First-principles data

- bare (-111) surface of the monoclinic polymorph of ZrO2, ordered monolayer of the thiol C6HF5S (R-SH → RS* + H*, R = pentafluorophenyl, H* on a surface anion), 3.38 molecules per square nanometre, with 3 in the computational cell: BEEF-vdW on rev-vdW-DF2 geometries (remark: this kind of calculation missed its lab check; such changes were mostly too negative) ΔΦ (vacuum level shift, no band bending) 1.06 eV
- HfSiO4 in I41/amd, La on Hf's site next to interstitial H, charge +1, spin 1/2, about C1 symmetry, nucleus: La with 8 O at 2.24 to 2.50 Å and 1 H at 2.64 Å, part of the defect, 4.79 Å from the atom with the most spin: PBEsol on HSE06 geometries (remark: the defect's images may have set the spin's place) integrated spin magnetization in the atom's Voronoi volume 0.007 electrons
- the gas-phase protolysis Sn(CH3)I3 + HI → SnI4 + CH4: r2SCAN-D4//ωB97X-D3(BJ) (remark: the same calculation in ωB97M-V missed its lab check on activation energies) singlet TS enthalpy relative to isolated reactants (T = 298 K) 125.1 kJ mol⁻¹
- amorphous In-Ga-Zn oxide (In:Ga:Zn = 1:2:1), O atom (bonded to 1 In and 2 Ga; 3.29 Å from the defect) at interstitial H (charge +1; as a hydroxyl; nearest metals Ga at 2.5 Å, Zn at 2.5 Å, Zn at 2.6 Å, In at 2.8 Å and Ga at 3.0 Å): LAK on r2SCAN geometries (remark: such values missed their lab check; a learned potential made the glass) ¹⁷O quadrupolar coupling constant C_Q 5.24 MHz
- reaction AlI* + H* → Al* + HI* on Al/Cu-terminated θ-CuAl2(101): rev-vdW-DF2 (remark: this method puts whole depositions too far uphill) reaction energy with each species adsorbed separately 1.48 eV
- W(100) with subsurface interstitial F, F coverage of 1.2 atoms/nm², most favorable site 2.15 to 4.3 Å beneath the surface: rev-vdW-DF2 F z-coordinate relative to the top atoms of the clean slab (positive towards vacuum) -3.60 angstrom, F–W NN distance 2.02 angstrom, Bader effective charge of F -0.83 e
- Al in #225, nickel atoms randomly occupying aluminum lattice sites, 2.9 defects per 100 lattice sites: PBEsol N(EF) 0.40 states/(eV atom)
- Ge(111), with one H on each top Ge atom, etch step (*Ge)GeF3 → *GeF + GeF2(g) (GeF2 leaving), 1.25 nm² cell: r2SCAN+rVV10 (remark: its k-points omit Γ, so the gap may be too wide) highest occupied level of the slab relative to the vacuum level before reaction -5.56 eV, slab LUMO energy vs. vacuum before the reaction step -4.08 eV, vacuum-referenced energy of the slab's highest occupied state after reaction and desorption of any volatile product -4.99 eV
- the aqueous oxidation of the Ge-Ge bond of Ge(OGeH3)(GeH3)2-GeH3 (a cluster model of germanium under its native oxide) by H2O2, 3 further explicit waters, etchant at 1 mol/L, one-step oxidation: B3LYP-D4/C-PCM (remark: this method missed its lab check; ωB97M-V's barriers for Ge and SiGe are far above those from measured etch rates) Gibbs free energy at 25 °C of the upper point relative to the lower point (points taken from the ωB97M-V barrier) 139.9 kJ mol⁻¹
- Hf2Si2O5N2 in the amorphous state, reaction Hf-O + HBr → Hf-Br + H-O of one molecule with one Hf-O bond, at one 2.05 Å bond picked for a low transition state, with the attacked Hf bonded to 4 O and 1 N, and the leaving O to 1 Si and 1 Hf at an angle of 139° to the bond: r2SCAN+rVV10 (remark: this method missed its lab check on reaction energies; a learned potential made the glass; other bonds change too; the search is unsure in glasses with a metal; the molecule splits at another bond first; the attacked bond doesn't fully break) ΔrE relative to the infinitely separated molecule and glass, negative if exoergic -1.28 eV
- polar orthorhombic (Pca21) Hf0.5Zr0.5O2 with Al on 3.12% of the cation sites and P on 3.12% of the cation sites, fully relaxed (zero stress), one Hf15Zr15AlPO64 SQS realization, single ferroelectric domain, Voigt axes 1 ∥ long lattice vector and 3 ∥ P counted from fluorite: r²SCAN (remark: not checked against measurements) elastic stiffness constant C44 74 GPa, elastic stiffness constant C55 53 GPa, elastic stiffness constant C66 92 GPa
- α-Al2O3 in R-3c, Pt on Al's site, net spin 2 μB at charge -1 and 1 μB at charge -2: HSE06 + one-dimensional multiphonon theory (remark: one charge is never the lowest (negative U); from an extrapolated curve; other routes probably dominate; such values missed their lab check badly, and real capture can be far faster) direct multiphonon-emission cross section for conduction-band electron capture at room temperature, q = -1 7.2e-18 cm², direct multiphonon-emission cross section for conduction-band electron capture at 150 K, q = -1 1.9e-18 cm², direct multiphonon-emission cross section for conduction-band electron capture at 450 K, q = -1 1.3e-17 cm², electron capture coefficient Cn at room temperature by direct multiphonon capture, initial charge state -1 1.4e-10 cm³/s, Eσ for electron capture near 300 K, initial charge state q = -1 0.04 eV